Calculated properties

| Compound | Case | Functional | Remark | Log10 of the reaction probability per collision from the gas (300 °C, if the layer doesn't block it) |
|---|---|---|---|---|
| MoO2Br2* → MoO2Br* + Br* on Mo(110) precovered with 3.6 Br/nm² | supercell area of 1.12 nm² | harmonic transition-state theory on rev-vdW-DF2 | this method missed its lab check on clean surfaces' barriers; the saddle has no imaginary mode on a rigid slab; the layer rearranges into a higher form than its reference, and a lower one may exist; may be too fast, as any rise to the separated fragments isn't counted | 0.0 |